| compound | space group | functional | remark | ΔE$_{f}$ [eV per atom] |
|---|---|---|---|---|
| monoclinic ordered Ge$_{1.5}$Si$_{1.5}$P$_{4}$ | No. 6 | TPSS | doubtful: it includes the strain energy of another functional's geometry | 0.11 |
| Ta2NbP3 | P-6 | PET-OMat-S (machine-learned potential) | - | -0.35 |